Calculated properties

planar-constrained hexagonal h-AlN with 8.33% of the cations replaced by Zn and 8.33% by Ti (+1% biaxial strain relative to the wurtzite phase's (0001) plane, one Al$_{40}$Zn$_{4}$Ti$_{4}$N$_{48}$ SQS cell) was studied in LDA (remark: the same calculation in HSE06 missed its lab check), where its theoretical band gap (counting any defect levels) equals 1.12 eV.